Computed values

With ωB97X-D3(BJ), we obtain for gaseous Ta(OEt)5 (name: pentaethoxotantalum) a stockholder (Hirshfeld) charge on Ta of 0.85 e and a Hirshfeld charge on each ethoxo ligand of -0.17 e.